crystal  space group  case  method  remark  result
BaSi  Cmcm  -  revPBE+D3(BJ)  -  mean density of states in a window of roughly ±0.2 eV centred on EF 0.296 states/eV per atom
nickel monosilicide  -  slab cut parallel to the (001) plane, thickness of about 8 Å, with substitution of the outermost Ni by Pd  PBEsol  -  work function Φ 4.63 eV
HfPt2Se6  C2/m  isolated sheet, 2-layer stack  HSE06@PBE  -  ionization energy 5.57 eV
Hg2TeSe  P-4m2  -  r2SCAN+D3(BJ)-ATM  -  B0 47 GPa
rutile magnesium fluoride  -  (100) face, 4.6 Å thick layer  PBEsol  -  ionization energy 9.43 eV
Hf2Ti2NbC3N2  Imm2  -  LDA  doubtful: it includes the strain energy of another functional's geometry  formation energy from the elements -1.48 eV/atom
FeB-type manganese monoboride  Pnma  (001) face, 8.1 Å thick layer  PBEsol  -  total magnetic moment per atom 0.78 μB/atom
KMnS2  C2/c  -  PBE  -  lattice parameter a 7.116 Å; unit-cell edge length b 11.46 Å; unit cell dimension c 5.248 Å; calculated density 2.645 g cm⁻³; ⟨dNN⟩ 2.473 Å; β (conventional cell) 111.9 degrees